Simulation summary

[hybrid DFT (HSE06)] Ca2CdZnSe2S2 (C2): bulk modulus B = 46 GPa
[DFT-PBEsol] AlB4P4Sb (Imm2, No. 44): bulk modulus B = 130 GPa
[PET-MAD-S 1.6+D3(BJ) (machine-learned potential)] LaHBr2 (R3m, No. 160): bulk modulus B = 24 GPa
[DFT-PBEsol] CuAgGa2Br8 (C2): bulk modulus B = 8 GPa
[DFT-PBEsol] Zn4SSe2Te (Amm2): bulk modulus B = 62 GPa
[DFT-PBEsol] W3VGeSi7 (P4mm): bulk modulus B = 214 GPa
[MACE-MPA-0 (machine-learned potential)] LiHfNO (P-6m2, No. 187): bulk modulus B = 163 GPa
[hybrid DFT (HSE06)] intermetallic BaCdCu2Zn (I-4m2, No. 119): bulk modulus B = 43 GPa
[DFT-PBEsol] intermetallic Hf3Zr2TiSn2 (Fmmm, No. 69): bulk modulus B = 115 GPa
[PET-OMat-S (machine-learned potential)] AlScO3 (P21/m): bulk modulus B = 123 GPa [experiment: AlScO3 (orthorhombic perovskite, Pnma): bulk modulus 218 GPa (298 K)]
[DFT-PBEsol] Ti4Mo3Pt (Pmmm): bulk modulus B = 197 GPa
[DFT-PBEsol] Sc5FeSe6 (scandium iron selenide) (P-31m, No. 162) (remark: not the ground state): bulk modulus B = 88 GPa